Simulation summary

According to r²SCAN, wurtzite-structure AlN containing 8.33 at.% magnesium and 8.33 at.% hafnium relative to total cations ((0001) film, ε_xx = ε_yy = -1%, single SQS cell (Al40Mg4Hf4N48)) (remark: not checked against measurements) has an a lattice parameter of 3.143 Å and a c of 5.044 Å.
At the r2SCAN ΔSCF on r2SCAN+rVV10 geometries level, a surface Co atom (bonded to H and 9 Co; level with the adsorbate-free surface's top heavy atom; one of 3 alike) beside reacted EtSH (split into C2H5S (on Co) and H (on Co)) on bare Co(0001) (coverage 1.19 per nm²) (remark: its lab check passed, but had no case like this; its calibration, in a metal, may not carry over; other products may be lower; about the mean of a spin-split line) shows a Co 2p3/2 core-level binding energy (CLBE, Fermi-level reference, aligned to one measured peak) of 778.32 eV.
According to r2SCAN-D4//ωB97X-D3(BJ), the gas-phase dissociative electron attachment e⁻ + TaF5(OMe2) → TaF4(OMe2)⁻ (as loosely held pieces) + F (remark: not checked against measurements) has a 0 K thermochemical threshold energy of 5.29 eV.
At the r²SCAN level, an O atom (of a hydroxyl; neighbours Zn at 2.15 Å (which has 5 O), In at 2.21 Å (6 O), In at 2.31 Å (5 O); H at 0.967 Å; 0.97 Å from the defect) at interstitial H (charge -1; as a hydroxyl; nearest metals Zn at 2.6 Å, In at 2.7 Å, In at 2.7 Å, Ga at 3.0 Å and Ga at 3.3 Å) in a-InGaZnO4 (low density, 5.24 g/cc) (remark: such values missed their lab check; a learned potential made the glass; metals trap two of the electrons, and in HSE06 such forms are almost never as stable as charge +1; includes a lasting rearrangement of the glass) shows a NQCC C_Q for ¹⁷O of -6.57 MHz and a quadrupolar asymmetry parameter η_Q of 0.19.
At the PBEsol ΔSCF on r2SCAN+rVV10 geometries level, an F atom (bonded to Ti) of intact adsorbed TiF4 on bare Rh(111) (coverage 1.01 per nm²) (remark: not checked against measurements) shows a F 1s binding energy shift relative to F bonded to Ti in gas-phase TiF4 (work function of the adsorbate-free surface added) of -3.74 eV.
According to HSE06 ΔSCF on r2SCAN geometries, a Zn atom (with a share of the trapped electrons; neighbours O at 2.00, 2.01 and 2.03 Å; nearest metal Zn at 2.58 Å; 3.85 Å from the defect) at interstitial H (charge -1; as a hydroxyl; nearest metals Zn at 2.5 Å, In at 2.5 Å, Zn at 2.6 Å, Zn at 2.6 Å and In at 2.7 Å) in amorphous In-Ga-Zn oxide (In:Ga:Zn = 1:1:4) (remark: not checked against measurements; a learned potential made the glass; it may ionize in a larger cell; metals trap two of the electrons, and in HSE06 such forms are almost never as stable as charge +1; includes a lasting rearrangement of the glass; without the cell's charged background, about 0.2 eV higher per unit of positive charge) has a zinc 2p core-level binding energy minus its mean value in the film without defects of -0.30 eV.
According to HSE06 on r2SCAN geometries, an O atom (bonded to 4 Zn; to 1 In and 3 Zn without the defect; 2.98 Å from the defect) at an O vacancy holding one H (charge +1; as H on metal; the missing O was bonded to 1 In and 3 Zn; nearest metals In at 1.9 Å, Zn at 2.0 Å, Zn at 2.0 Å, Zn at 2.3 Å and Zn at 3.4 Å) in amorphous In-Zn oxide (In:Zn = 1:3) (remark: such values missed their lab check; a learned potential made the glass; includes a lasting rearrangement of the glass) has a NQCC C_Q for ¹⁷O of -2.93 MHz.
At the LAK + defect scattering theory level, interstitial Si (Si_i) in Si2 Ti1 (Fddd) (axes labelled so that c > b > a) (remark: not checked against measurements; a host atom left its site as it relaxed; another form has nearly the same energy) shows an orientationally averaged specific residual resistivity (dilute limit) of 8.90 μΩ cm per at.%.
According to r2SCAN+rVV10, a free-standing (011) film of 8 cation layers cut from polar orthorhombic (Pca21) HfO2 (polar axis c, 1×2 cell, with 3 × (F⁻ added on the positive face and O replaced by F on the negative face) per 74 Å² cell) (remark: not checked against measurements; it may have no barrier to the lower form; only metastable) has a bulk-referenced out-of-plane strain between cation planes 7 and 8 (labeled from the face with positive bound polarization charge) of -6.0 %.
At the HSE06 on r2SCAN geometries level, an O atom (bonded to 2 In and 2 Zn at 1.94 to 2.32 Å) in amorphous multicomponent oxide with In, Ga and Zn cations in a mole ratio of 3:1:2 (defect-free, melt-quenched sample 7) (remark: such values missed their lab check; a learned potential made the glass) shows a NQCC C_Q for ¹⁷O of 2.82 MHz.
At the scalar-relativistic Hartree-Fock level, the N + Pd system (two neutral atoms in free space) (lowest state found, E(AB) − E(A) − E(B)) (remark: not checked against measurements) shows a V(r = 0.45 Å) of 890.5 eV, a V(r = 0.5 Å) of 662.5 eV, a V(r = 0.6 Å) of 363.9 eV, a V(r = 0.7 Å) of 199.1 eV, a V(r = 0.8 Å) of 111.4 eV and a V(r = 0.9 Å) of 64.35 eV.
At the ωB97M-V//r2SCAN+rVV10 level, the reaction Mg* + TiCl4(g) → [1 Ti in Mg's place, with 2 Cl adsorbed]* + MgCl2(g) at a top Mg atom (originally bonded to 5 O) on clean MgO(100) surface (1.41 nm² surface cell) (remark: not checked against measurements) shows a ΔE_conv of -0.77 eV.